Simulation summary

With r2SCAN+rVV10, we obtain for SnMoO5 in P2_1 a density of 5.88 g/cm³, an energy above competing phases of 38 meV/atom and a cohesive energy of 5.38 eV/atom.
With r2SCAN+rVV10, we obtain for Mn5AgAs2 in Amm2 a density of 6.80 g/cm³, an energy above competing phases of 95 meV/atom, a cohesive energy of 3.52 eV/atom and a states at Fermi level of 0.32 per eV per atom.
With r2SCAN, we obtain for MnZrF8 in Cmmm a density of 4.05 g/cm³, an energy above competing phases of 100 meV/atom and a cohesive energy of 4.80 eV/atom.
Calculations on ScAlTiO5 in P-1 with r2SCAN yield a density of 4.03 g/cm³, an energy above competing phases of 23 meV/atom and a cohesive energy of 6.78 eV/atom.
With r2SCAN+rVV10, we obtain for NbNF2 in Pbca a density of 4.57 g/cm³, an energy above competing phases of 32 meV/atom and a cohesive energy of 5.78 eV/atom.
With r2SCAN+rVV10, we obtain for ZnGe2P2 in P2 a density of 4.46 g/cm³, an energy above competing phases of 16 meV/atom and a cohesive energy of 3.59 eV/atom.
Calculations on WGe2 in I4/mmm with r2SCAN yield a density of 12.10 g/cm³, a cohesive energy of 5.12 eV/atom and a states at Fermi level of 0.194 per eV per atom. Experiment gives WGe2 (I4/mmm) a density of 12.1 g/cm³ (MoSi2 type, X-ray density, Ge-rich limit of homogeneity range, X-ray powder diffraction).
Calculations on P4S10 in P-1 with r2SCAN+rVV10 yield a density of 2.11 g/cm³, an energy above competing phases of -6 meV/atom and a cohesive energy of 3.42 eV/atom. Experiment gives P4S10 (P-1) a density of 2.03 g/cm³ (298 K).
With r2SCAN+rVV10, we obtain for FeCrTe5 in Pnnm a density of 7.17 g/cm³, an energy above competing phases of 30 meV/atom and a cohesive energy of 3.21 eV/atom.
With r2SCAN, we obtain for Co3Ga2Al2 in R-3m a density of 6.81 g/cm³, an energy above competing phases of 92 meV/atom, a cohesive energy of 4.17 eV/atom and a states at Fermi level of 0.46 per eV per atom.
With r2SCAN+rVV10, we obtain for Ge3Sb4 in P2/m (non-spin-polarized) a density of 5.84 g/cm³, a cohesive energy of 3.29 eV/atom and a states at Fermi level of 0.077 per eV per atom.
Calculations on Cu3InO6 in Cm with r2SCAN yield a density of 5.68 g/cm³, an energy above competing phases of 85 meV/atom, a cohesive energy of 3.96 eV/atom and a states at Fermi level of 0.28 per eV per atom.
With r2SCAN, we obtain for BaIrTe3 in Cmcm a density of 8.00 g/cm³, an energy above competing phases of 244 meV/atom, a cohesive energy of 4.01 eV/atom and a states at Fermi level of 0.53 per eV per atom.
Calculations on orthorhombic CoTe2 in Pnnm with r2SCAN yield a density of 7.77 g/cm³, an energy above competing phases of -34 meV/atom, a cohesive energy of 3.26 eV/atom and a states at Fermi level of 0.25 per eV per atom. Measurements on it find a density of 8 g/cm³ (marcasite, from X-ray cell) and a cohesive energy of 3.1 eV per atom (marcasite, atomization enthalpy at 298 K, emf cell).
Calculations on CoNi2 in P-3m1 with r2SCAN yield a density of 9.23 g/cm³, an energy above competing phases of 14 meV/atom, a cohesive energy of 4.68 eV/atom and a states at Fermi level of 0.98 per eV per atom.
With r2SCAN, we obtain for In3Ti2N5 in P3 a density of 6.21 g/cm³ and an energy above competing phases of 72 meV/atom.
With r2SCAN, we obtain for PtAlNbO6 in P2_12_12 a density of 7.37 g/cm³, an energy above competing phases of 17 meV/atom and a cohesive energy of 5.89 eV/atom.
Calculations on BeMnF6 in Imm2 with r2SCAN yield a density of 2.90 g/cm³, an energy above competing phases of 17 meV/atom and a cohesive energy of 4.44 eV/atom.
Calculations on Zn3Fe2GeS8 in Aem2 with r2SCAN yield a density of 3.60 g/cm³, an energy above competing phases of 41 meV/atom and a cohesive energy of 3.61 eV/atom.
With r2SCAN+U, we obtain for FeGaAlRhO6 in Cm a density of 5.45 g/cm³ and an energy above competing phases of 53 meV/atom.
Calculations on Cu2O3 in Fdd2 with SCAN yield a density of 5.97 g/cm³.
With r2SCAN, we obtain for Cr6B in P4/mmm a density of 6.26 g/cm³, an energy above competing phases of 245 meV/atom, a cohesive energy of 3.75 eV/atom and a states at Fermi level of 0.19 per eV per atom.
Calculations on NiF2 in Pbcn with r2SCAN+rVV10 yield a density of 4.99 g/cm³, an energy above competing phases of 8 meV/atom and a cohesive energy of 4.48 eV/atom. Measurements on NiF2 (P42/mnm) find a density of 4.72 g/cm³ (pycnometry in benzene) and a cohesive energy of 4.26 eV per atom (heats of formation).
With r2SCAN, we obtain for Ca2LuY2Co5C5 in P4_2/mmc a density of 5.64 g/cm³, an energy above competing phases of 97 meV/atom, a cohesive energy of 5.42 eV/atom and a states at Fermi level of 0.55 per eV per atom.
Calculations on SiAs2S5 in C2 with r2SCAN+rVV10 yield a density of 2.75 g/cm³, an energy above competing phases of 66 meV/atom and a cohesive energy of 3.61 eV/atom.
Calculations on BaGe2NbN5 in P21/c with r2SCAN+rVV10 yield a density of 5.52 g/cm³, an energy above competing phases of 10 meV/atom and a cohesive energy of 5.33 eV/atom.
With r2SCAN, we obtain for CoZnB in Pnma a density of 7.78 g/cm³, an energy above competing phases of 224 meV/atom, a cohesive energy of 4.10 eV/atom and a states at Fermi level of 0.19 per eV per atom.
Calculations on La2MgIn in Fm-3m with r2SCAN yield a density of 5.57 g/cm³, an energy above competing phases of 10 meV/atom, a cohesive energy of 3.41 eV/atom and a states at Fermi level of 0.85 per eV per atom.
Calculations on PtGaAlO5 in P-1 with r2SCAN yield a density of 7.97 g/cm³, an energy above competing phases of 23 meV/atom and a cohesive energy of 5.19 eV/atom.
Calculations on ScAs3Se6 in C2/m with r2SCAN+rVV10 yield a density of 5.19 g/cm³, an energy above competing phases of 58 meV/atom and a cohesive energy of 3.50 eV/atom.
With r2SCAN+rVV10, we obtain for YInW2N6 in Pbca a density of 7.67 g/cm³, an energy above competing phases of 52 meV/atom and a cohesive energy of 6.02 eV/atom.
With r2SCAN+U, we obtain for YNiNbO5 in C2/m a density of 5.74 g/cm³.